Relaxed structures from a DFT study of C on Al's site at the threading edge (a-type) dislocation in AlN (P63mc)

They can include metastable forms and reference structures, such as a clean host or a free molecule. Learned potentials proposed many of the starting structures, and made any amorphous part.

The defect in the perfect supercell (Al335CN336, net moment 1 μB), relaxed in r2SCAN:
672
Lattice="17.088 -18.8346 0 20.1949 18.8346 0 0 0 9.9566" pbc="T T T"
Al 1.51 -0.942 0.024
Al 35.773 -0.942 0.024
Al 3.001 1.838 0.003
Al 34.281 1.838 0.003
Al 20.195 15.209 0.002
C 17.088 -17.624 0.192
N 17.088 -17.19 1.612
N 15.522 -14.346 1.846
N 18.653 -14.346 1.846
N 21.739 -14.35 1.874
N 10.876 -11.658 1.877
N 13.977 -11.65 1.87
N 17.087 -11.653 1.854
N 20.197 -11.65 1.87
N 23.299 -11.657 1.876
N 9.319 -8.966 1.881
N 12.424 -8.961 1.876
N 15.532 -8.961 1.87
N 18.642 -8.961 1.87
N 21.75 -8.961 1.876
N 24.856 -8.966 1.88
N 7.763 -6.276 1.885
N 10.869 -6.273 1.881
N 13.977 -6.272 1.877
N 17.087 -6.271 1.875
N 20.196 -6.272 1.877
N 23.305 -6.273 1.88
N 26.412 -6.276 1.883
N 29.518 -6.278 1.887
N 6.206 -3.586 1.89
N 9.312 -3.583 1.885
N 12.421 -3.583 1.882
N 15.531 -3.583 1.88
N 18.641 -3.583 1.879
N 21.752 -3.584 1.881
N 24.861 -3.584 1.883
N 27.969 -3.585 1.887
N 31.076 -3.588 1.891
N 1.551 -0.94 1.906
N 4.644 -0.898 1.897
N 7.753 -0.895 1.888
N 10.863 -0.895 1.884
N 13.974 -0.895 1.882
N 17.085 -0.895 1.882
N 20.197 -0.896 1.882
N 23.308 -0.896 1.883
N 26.419 -0.896 1.885
N 29.529 -0.896 1.889
N 32.638 -0.899 1.898
N 35.731 -0.94 1.907
N 3.077 1.791 1.885
N 6.187 1.792 1.883
N 9.303 1.793 1.884
N 12.416 1.793 1.884
N 15.529 1.793 1.883
N 18.641 1.792 1.884
N 21.753 1.792 1.884
N 24.866 1.791 1.884
N 27.98 1.791 1.885
N 31.095 1.79 1.884
N 34.205 1.791 1.885
N 7.756 4.483 1.881
N 10.865 4.483 1.883
N 13.975 4.482 1.884
N 17.086 4.48 1.885
N 20.197 4.48 1.885
N 23.308 4.48 1.885
N 26.418 4.481 1.884
N 29.527 4.482 1.882
N 32.631 4.484 1.874
N 9.316 7.175 1.881
N 12.423 7.173 1.884
N 15.532 7.17 1.886
N 18.641 7.168 1.887
N 21.751 7.168 1.887
N 24.859 7.17 1.885
N 27.966 7.173 1.883
N 10.874 9.866 1.884
N 13.98 9.863 1.887
N 17.087 9.858 1.889
N 20.195 9.856 1.889
N 23.303 9.858 1.888
N 26.409 9.863 1.885
N 18.641 12.543 1.893
N 21.749 12.544 1.893
N 15.535 12.551 1.89
N 24.854 12.552 1.889
N 17.09 15.236 1.895
N 20.195 15.225 1.902
N 23.299 15.236 1.895
Al 17.088 -15.273 2.289
Al 15.538 -12.553 2.441
Al 18.637 -12.553 2.441
Al 13.992 -15.241 2.463
Al 20.184 -15.24 2.462
Al 12.433 -12.554 2.462
Al 21.742 -12.553 2.461
Al 10.876 -9.864 2.467
Al 13.981 -9.86 2.461
Al 17.087 -9.863 2.452
Al 20.194 -9.859 2.461
Al 23.299 -9.863 2.466
Al 26.406 -9.865 2.471
Al 9.319 -7.173 2.472
Al 12.425 -7.17 2.467
Al 15.533 -7.17 2.463
Al 18.641 -7.17 2.463
Al 21.749 -7.17 2.467
Al 24.856 -7.172 2.47
Al 27.963 -7.175 2.474
Al 4.66 -4.492 2.482
Al 7.762 -4.483 2.476
Al 10.869 -4.48 2.472
Al 13.977 -4.48 2.469
Al 17.086 -4.48 2.467
Al 20.196 -4.48 2.468
Al 23.305 -4.48 2.47
Al 26.413 -4.482 2.473
Al 29.52 -4.484 2.477
Al 3.108 -1.813 2.496
Al 6.204 -1.792 2.48
Al 9.31 -1.79 2.475
Al 12.42 -1.79 2.472
Al 15.53 -1.79 2.47
Al 18.641 -1.791 2.47
Al 21.752 -1.791 2.471
Al 24.862 -1.791 2.473
Al 27.972 -1.792 2.476
Al 31.079 -1.794 2.481
Al 34.175 -1.814 2.497
Al 1.559 0.852 2.453
Al 4.638 0.899 2.478
Al 7.747 0.9 2.474
Al 10.86 0.899 2.473
Al 13.973 0.898 2.472
Al 17.085 0.898 2.472
Al 20.197 0.897 2.472
Al 23.309 0.897 2.473
Al 26.422 0.898 2.474
Al 29.535 0.899 2.474
Al 32.644 0.898 2.479
Al 35.723 0.851 2.453
Al 6.2 3.59 2.469
Al 9.309 3.588 2.472
Al 12.419 3.587 2.473
Al 15.53 3.586 2.473
Al 18.641 3.585 2.474
Al 21.752 3.585 2.474
Al 24.863 3.585 2.474
Al 27.974 3.586 2.473
Al 31.082 3.588 2.47
Al 7.76 6.279 2.469
Al 10.868 6.277 2.472
Al 13.976 6.275 2.474
Al 17.086 6.273 2.475
Al 20.196 6.273 2.475
Al 23.306 6.273 2.475
Al 26.415 6.275 2.473
Al 29.522 6.277 2.47
Al 12.425 8.966 2.474
Al 15.532 8.963 2.477
Al 18.641 8.961 2.478
Al 21.75 8.961 2.478
Al 24.859 8.963 2.476
Al 27.965 8.967 2.472
Al 17.086 11.649 2.481
Al 20.195 11.647 2.482
Al 23.304 11.65 2.48
Al 13.98 11.655 2.477
Al 26.409 11.656 2.476
Al 15.535 14.342 2.483
Al 18.639 14.333 2.487
Al 21.751 14.333 2.487
Al 20.195 17.01 2.509
N 17.087 -15.287 4.24
N 15.538 -12.555 4.34
N 18.637 -12.555 4.339
N 1.532 0.892 4.344
N 35.75 0.892 4.344
N 13.984 -15.257 4.36
N 20.191 -15.257 4.359
N 12.431 -12.557 4.361
N 21.744 -12.557 4.36
N 10.874 -9.864 4.367
N 13.98 -9.861 4.36
N 17.087 -9.859 4.354
N 20.194 -9.86 4.359
N 23.301 -9.863 4.366
N 26.407 -9.865 4.371
N 9.317 -7.173 4.372
N 12.424 -7.17 4.367
N 15.532 -7.168 4.363
N 18.641 -7.168 4.363
N 21.75 -7.169 4.366
N 24.857 -7.172 4.37
N 27.964 -7.174 4.374
N 4.655 -4.486 4.382
N 7.76 -4.482 4.376
N 10.867 -4.479 4.372
N 13.976 -4.478 4.369
N 17.086 -4.478 4.367
N 20.196 -4.478 4.368
N 23.306 -4.48 4.37
N 26.415 -4.482 4.374
N 29.522 -4.484 4.378
N 3.095 -1.796 4.396
N 6.2 -1.792 4.38
N 9.309 -1.79 4.375
N 12.419 -1.789 4.372
N 15.53 -1.789 4.37
N 18.641 -1.789 4.37
N 21.752 -1.79 4.371
N 24.863 -1.791 4.373
N 27.973 -1.792 4.376
N 31.082 -1.793 4.381
N 34.187 -1.797 4.396
N 4.635 0.898 4.382
N 7.747 0.9 4.376
N 10.861 0.9 4.373
N 13.973 0.899 4.372
N 17.085 0.899 4.372
N 20.197 0.899 4.372
N 23.309 0.898 4.373
N 26.422 0.898 4.374
N 29.535 0.898 4.377
N 32.647 0.897 4.382
N 6.203 3.586 4.37
N 9.31 3.588 4.372
N 12.42 3.588 4.373
N 15.53 3.587 4.373
N 18.641 3.586 4.374
N 21.752 3.586 4.374
N 24.863 3.586 4.374
N 27.972 3.586 4.373
N 31.079 3.585 4.371
N 7.762 6.278 4.369
N 10.869 6.277 4.372
N 13.977 6.276 4.374
N 17.086 6.275 4.375
N 20.196 6.274 4.375
N 23.305 6.274 4.375
N 26.414 6.275 4.373
N 29.521 6.277 4.37
N 12.426 8.967 4.374
N 15.533 8.965 4.376
N 18.641 8.963 4.378
N 21.75 8.963 4.377
N 24.857 8.964 4.375
N 27.963 8.968 4.372
N 13.982 11.657 4.378
N 17.087 11.653 4.38
N 20.195 11.651 4.381
N 23.302 11.653 4.38
N 26.407 11.658 4.376
N 15.54 14.348 4.383
N 18.641 14.341 4.386
N 21.748 14.341 4.386
N 20.195 17.03 4.404
Al 17.088 -17.024 4.948
Al 15.552 -14.357 4.906
Al 18.623 -14.357 4.906
Al 13.988 -11.659 4.944
Al 17.087 -11.656 4.938
Al 20.187 -11.658 4.943
Al 15.535 -8.964 4.949
Al 18.64 -8.964 4.948
Al 21.736 -14.348 4.954
Al 10.88 -11.659 4.955
Al 23.295 -11.658 4.954
Al 9.322 -8.968 4.96
Al 12.429 -8.966 4.954
Al 21.746 -8.965 4.953
Al 24.853 -8.967 4.958
Al 7.765 -6.277 4.964
Al 10.871 -6.275 4.959
Al 13.979 -6.274 4.956
Al 17.087 -6.273 4.954
Al 20.195 -6.274 4.955
Al 23.303 -6.275 4.958
Al 26.41 -6.277 4.962
Al 29.517 -6.279 4.965
Al 6.208 -3.586 4.969
Al 9.314 -3.584 4.964
Al 12.422 -3.584 4.96
Al 15.531 -3.584 4.958
Al 18.641 -3.584 4.958
Al 21.75 -3.585 4.959
Al 24.86 -3.585 4.962
Al 27.968 -3.586 4.965
Al 31.074 -3.588 4.97
Al 1.545 -0.891 4.983
Al 4.65 -0.895 4.975
Al 7.755 -0.894 4.966
Al 10.864 -0.894 4.963
Al 13.975 -0.895 4.961
Al 17.085 -0.895 4.96
Al 20.196 -0.896 4.96
Al 23.307 -0.896 4.962
Al 26.418 -0.896 4.964
Al 29.527 -0.895 4.967
Al 32.632 -0.896 4.976
Al 35.737 -0.891 4.983
Al 3.08 1.795 4.967
Al 6.193 1.796 4.967
Al 9.305 1.795 4.963
Al 12.417 1.794 4.962
Al 15.529 1.793 4.962
Al 18.641 1.792 4.962
Al 21.753 1.792 4.962
Al 24.865 1.792 4.963
Al 27.977 1.793 4.964
Al 31.089 1.795 4.968
Al 34.203 1.794 4.968
Al 7.755 4.485 4.96
Al 10.865 4.484 4.961
Al 13.975 4.482 4.962
Al 17.085 4.481 4.963
Al 20.196 4.48 4.963
Al 23.307 4.48 4.963
Al 26.418 4.481 4.962
Al 29.527 4.483 4.96
Al 32.635 4.486 4.955
Al 9.315 7.175 4.96
Al 12.423 7.173 4.963
Al 15.531 7.17 4.964
Al 18.641 7.168 4.965
Al 21.751 7.168 4.965
Al 24.86 7.17 4.964
Al 27.968 7.173 4.961
Al 10.872 9.866 4.962
Al 13.979 9.863 4.965
Al 17.087 9.858 4.967
Al 20.195 9.857 4.968
Al 23.304 9.858 4.967
Al 26.411 9.863 4.964
Al 18.641 12.545 4.972
Al 21.749 12.546 4.971
Al 15.535 12.552 4.97
Al 24.854 12.553 4.969
Al 17.092 15.242 4.979
Al 20.195 15.232 4.979
Al 23.297 15.242 4.978
N 17.088 -16.997 6.832
N 15.536 -14.337 6.8
N 18.638 -14.336 6.8
N 13.979 -11.649 6.84
N 17.087 -11.648 6.836
N 20.195 -11.649 6.84
N 15.532 -8.96 6.848
N 18.641 -8.96 6.848
N 21.735 -14.35 6.853
N 10.877 -11.658 6.855
N 23.298 -11.657 6.854
N 9.319 -8.966 6.859
N 12.424 -8.961 6.853
N 21.75 -8.961 6.852
N 24.855 -8.966 6.858
N 7.763 -6.275 6.864
N 10.869 -6.272 6.859
N 13.977 -6.271 6.855
N 17.087 -6.271 6.854
N 20.196 -6.272 6.855
N 23.305 -6.273 6.858
N 26.412 -6.275 6.862
N 29.519 -6.277 6.866
N 6.204 -3.583 6.869
N 9.312 -3.583 6.864
N 12.421 -3.583 6.86
N 15.531 -3.583 6.858
N 18.641 -3.583 6.858
N 21.752 -3.584 6.859
N 24.861 -3.584 6.861
N 27.97 -3.585 6.865
N 31.078 -3.585 6.87
N 1.538 -0.868 6.895
N 4.644 -0.893 6.874
N 7.752 -0.894 6.867
N 10.863 -0.894 6.863
N 13.974 -0.895 6.861
N 17.085 -0.895 6.86
N 20.197 -0.895 6.86
N 23.308 -0.896 6.862
N 26.42 -0.896 6.864
N 29.53 -0.896 6.867
N 32.638 -0.894 6.875
N 35.744 -0.869 6.896
N 3.056 1.785 6.888
N 6.182 1.792 6.87
N 9.301 1.793 6.864
N 12.416 1.793 6.862
N 15.529 1.793 6.862
N 18.641 1.792 6.862
N 21.754 1.792 6.862
N 24.867 1.792 6.863
N 27.981 1.791 6.865
N 31.1 1.79 6.871
N 34.226 1.784 6.888
N 7.754 4.483 6.86
N 10.864 4.483 6.862
N 13.975 4.482 6.863
N 17.086 4.481 6.863
N 20.197 4.48 6.864
N 23.308 4.48 6.863
N 26.419 4.481 6.863
N 29.529 4.482 6.861
N 32.635 4.484 6.853
N 9.316 7.175 6.86
N 12.423 7.173 6.863
N 15.532 7.171 6.864
N 18.641 7.169 6.865
N 21.751 7.169 6.865
N 24.859 7.17 6.864
N 27.967 7.173 6.861
N 10.874 9.866 6.862
N 13.981 9.864 6.865
N 17.087 9.86 6.867
N 20.195 9.858 6.868
N 23.303 9.86 6.867
N 26.409 9.865 6.864
N 18.642 12.549 6.871
N 21.748 12.549 6.871
N 15.538 12.556 6.87
N 24.852 12.557 6.869
N 20.195 15.239 6.875
N 17.097 15.251 6.878
N 23.292 15.252 6.878
Al 14.009 -15.232 7.434
Al 20.166 -15.232 7.434
Al 12.436 -12.552 7.439
Al 15.537 -12.551 7.428
Al 18.638 -12.551 7.427
Al 21.739 -12.551 7.439
Al 10.876 -9.863 7.445
Al 13.981 -9.859 7.438
Al 17.087 -9.858 7.435
Al 20.194 -9.859 7.438
Al 23.299 -9.862 7.444
Al 26.406 -9.865 7.449
Al 9.318 -7.173 7.45
Al 12.425 -7.169 7.445
Al 15.533 -7.169 7.442
Al 18.641 -7.169 7.442
Al 21.749 -7.169 7.444
Al 24.856 -7.172 7.448
Al 10.868 -4.48 7.45
Al 13.977 -4.479 7.447
Al 17.086 -4.479 7.446
Al 20.196 -4.48 7.446
Al 23.305 -4.48 7.448
Al 12.419 -1.79 7.45
Al 15.53 -1.79 7.449
Al 18.641 -1.791 7.448
Al 21.752 -1.791 7.449
Al 6.195 3.591 7.449
Al 7.759 6.279 7.447
Al 29.523 6.278 7.448
Al 17.088 -15.201 7.487
Al 27.963 -7.174 7.452
Al 4.655 -4.484 7.459
Al 7.76 -4.481 7.454
Al 26.414 -4.482 7.452
Al 29.522 -4.483 7.456
Al 3.092 -1.786 7.463
Al 6.199 -1.789 7.459
Al 9.308 -1.789 7.453
Al 24.863 -1.791 7.451
Al 27.974 -1.791 7.454
Al 31.083 -1.79 7.46
Al 34.191 -1.786 7.464
Al 1.477 0.933 7.491
Al 4.621 0.902 7.462
Al 7.743 0.9 7.454
Al 10.859 0.899 7.452
Al 13.972 0.898 7.451
Al 17.085 0.898 7.45
Al 20.197 0.897 7.451
Al 23.31 0.897 7.451
Al 26.423 0.898 7.452
Al 29.539 0.899 7.455
Al 32.662 0.901 7.463
Al 35.805 0.933 7.491
Al 9.307 3.588 7.451
Al 12.418 3.587 7.451
Al 15.53 3.586 7.452
Al 18.641 3.585 7.452
Al 21.752 3.585 7.452
Al 24.864 3.585 7.452
Al 27.975 3.586 7.452
Al 31.087 3.59 7.45
Al 10.868 6.277 7.45
Al 13.976 6.275 7.452
Al 17.086 6.274 7.453
Al 20.196 6.273 7.454
Al 23.306 6.273 7.453
Al 26.415 6.275 7.452
Al 12.425 8.967 7.452
Al 15.532 8.964 7.455
Al 18.641 8.962 7.456
Al 21.75 8.962 7.456
Al 24.858 8.964 7.454
Al 27.965 8.968 7.45
Al 20.195 11.65 7.46
Al 13.982 11.658 7.456
Al 17.087 11.652 7.458
Al 23.303 11.652 7.458
Al 26.408 11.659 7.454
Al 18.642 14.34 7.464
Al 21.747 14.34 7.464
Al 15.54 14.35 7.46
Al 20.195 17.029 7.466
N 13.999 -15.235 9.332
N 20.176 -15.234 9.332
N 17.087 -15.051 9.291
N 12.426 -12.551 9.34
N 15.509 -12.503 9.324
N 18.665 -12.503 9.323
N 21.749 -12.55 9.339
N 10.871 -9.861 9.345
N 23.303 -9.861 9.344
N 26.408 -9.865 9.349
N 13.971 -9.844 9.338
N 17.087 -9.846 9.333
N 20.203 -9.844 9.337
N 12.421 -7.164 9.345
N 15.531 -7.163 9.342
N 18.642 -7.163 9.341
N 21.753 -7.164 9.344
N 24.859 -7.171 9.348
N 13.975 -4.476 9.347
N 17.086 -4.476 9.346
N 20.197 -4.476 9.346
N 23.307 -4.478 9.349
N 15.529 -1.788 9.349
N 18.641 -1.789 9.348
N 21.753 -1.789 9.35
N 6.195 3.588 9.348
N 31.088 3.586 9.349
N 7.763 6.278 9.347
N 29.52 6.276 9.348
N 9.316 -7.171 9.35
N 27.965 -7.173 9.352
N 4.652 -4.483 9.359
N 7.757 -4.479 9.355
N 10.865 -4.477 9.35
N 26.416 -4.48 9.352
N 29.525 -4.481 9.356
N 3.077 -1.785 9.364
N 6.187 -1.784 9.36
N 9.303 -1.787 9.354
N 12.417 -1.788 9.35
N 24.866 -1.789 9.351
N 27.979 -1.789 9.355
N 31.095 -1.785 9.361
N 34.205 -1.786 9.364
N 4.564 0.907 9.365
N 7.727 0.902 9.355
N 10.854 0.9 9.352
N 13.971 0.9 9.351
N 17.084 0.899 9.35
N 20.197 0.899 9.351
N 23.311 0.899 9.351
N 26.428 0.899 9.353
N 29.555 0.9 9.356
N 32.718 0.906 9.365
N 9.307 3.587 9.35
N 12.418 3.587 9.351
N 15.529 3.587 9.352
N 18.641 3.586 9.352
N 21.752 3.586 9.352
N 24.864 3.586 9.352
N 27.976 3.585 9.351
N 10.869 6.277 9.35
N 13.977 6.276 9.352
N 17.086 6.275 9.353
N 20.196 6.274 9.354
N 23.306 6.274 9.353
N 26.414 6.274 9.351
N 12.426 8.968 9.352
N 15.532 8.964 9.354
N 18.641 8.962 9.356
N 21.75 8.962 9.355
N 24.858 8.964 9.354
N 27.962 8.968 9.35
N 20.195 11.649 9.359
N 13.983 11.659 9.355
N 17.086 11.651 9.358
N 23.304 11.651 9.357
N 26.406 11.659 9.354
N 18.64 14.333 9.364
N 21.75 14.333 9.363
N 15.542 14.351 9.36
N 20.195 16.988 9.361
N 1.299 0.917 9.471
N 35.983 0.916 9.471
Al 15.562 -14.314 9.892
Al 18.613 -14.314 9.892
Al 21.728 -14.343 9.929
Al 10.877 -11.657 9.933
Al 23.298 -11.656 9.932
Al 13.974 -11.637 9.925
Al 17.087 -11.649 9.905
Al 20.201 -11.637 9.925
Al 9.32 -8.966 9.938
Al 12.423 -8.957 9.933
Al 15.532 -8.96 9.926
Al 18.642 -8.96 9.926
Al 21.752 -8.957 9.932
Al 24.855 -8.966 9.936
Al 7.763 -6.275 9.942
Al 10.869 -6.271 9.938
Al 13.978 -6.271 9.934
Al 17.087 -6.272 9.932
Al 20.196 -6.272 9.933
Al 23.305 -6.272 9.937
Al 26.412 -6.275 9.94
Al 29.518 -6.277 9.943
Al 6.204 -3.582 9.947
Al 9.312 -3.582 9.942
Al 12.421 -3.582 9.938
Al 15.531 -3.583 9.936
Al 18.641 -3.583 9.936
Al 21.751 -3.584 9.937
Al 24.861 -3.584 9.94
Al 27.97 -3.584 9.943
Al 31.078 -3.584 9.948
Al 7.747 -0.892 9.945
Al 10.861 -0.893 9.941
Al 13.974 -0.894 9.939
Al 17.085 -0.895 9.938
Al 20.197 -0.895 9.939
Al 23.309 -0.895 9.94
Al 26.421 -0.895 9.942
Al 29.535 -0.894 9.946
Al 6.162 1.797 9.939
Al 9.295 1.795 9.94
Al 12.414 1.794 9.94
Al 15.528 1.793 9.94
Al 18.641 1.792 9.94
Al 21.754 1.792 9.94
Al 24.868 1.792 9.941
Al 27.987 1.793 9.941
Al 31.12 1.796 9.94
Al 7.751 4.484 9.937
Al 10.863 4.483 9.939
Al 13.974 4.482 9.941
Al 17.085 4.48 9.941
Al 20.197 4.48 9.942
Al 23.308 4.48 9.941
Al 26.42 4.481 9.94
Al 29.531 4.482 9.938
Al 32.642 4.491 9.929
Al 9.315 7.175 9.938
Al 12.423 7.173 9.941
Al 15.531 7.17 9.942
Al 18.641 7.168 9.943
Al 21.751 7.168 9.943
Al 24.86 7.169 9.942
Al 27.967 7.173 9.939
Al 10.873 9.866 9.94
Al 13.979 9.863 9.943
Al 17.086 9.857 9.945
Al 20.195 9.855 9.946
Al 23.305 9.857 9.945
Al 26.41 9.863 9.942
Al 15.536 12.553 9.947
Al 24.854 12.554 9.946
Al 4.629 -0.889 9.954
Al 32.653 -0.89 9.955
Al 18.639 12.54 9.95
Al 21.751 12.54 9.95
Al 17.095 15.242 9.951
Al 23.295 15.243 9.951
